First-principles data

formula; system; theory; remark; result
isolated slab with 6 metal-atom layers built from bulk P21/c Hf0.5Zr0.5O2 in the (-111) orientation; Hf and Zr in alternate planes, bare, doped with 1 La for Hf and 1 interstitial H per 44 Å² cell, dopants in the middle layers; PBEsol on r²SCAN+rVV10 geometries; not checked against measurements; "energy to dissolve hexagonal La2O3 along with H2O in the host and precipitate monoclinic HfO2 0.731 eV per La; absolute value of the change in the vacuum potential jump on dopant incorporation 0.60 eV"
T-phase (P42/nmc) HfO2 (101) film with 6 layers of metal ions and vacuum on both sides; indexed on a 3.6 × 3.6 × 5.2 Å cell, bare, doped with 1 La for Hf and 1 interstitial H per 45 Å² cell, dopants in the second cation layer; LDA on r²SCAN+rVV10 geometries; "not checked against measurements; the doped film is only metastable"; "energy to dissolve hexagonal La2O3 along with H2O in the host and precipitate monoclinic HfO2 -0.561 eV per La; change in the vacuum level difference across the slab relative to the undoped slab (surface closer to the dopants minus surface farther away) 0.08 eV"
Pca2_1 ZrO2 (100) slab in vacuum (6 cation layers); polar axis c, 1×2 cell, bare, doped with 1 La for Zr and 1 interstitial H per 51 Å² cell, dopants in the second cation layer; r²SCAN+rVV10; "not checked against measurements; includes a move of the H to the surface"; "energy to dissolve hexagonal La2O3 along with H2O in the host and precipitate monoclinic ZrO2 -0.467 eV per La; change in the vacuum level difference across the slab relative to the undoped slab (surface closer to the dopants minus surface farther away) -1.59 eV"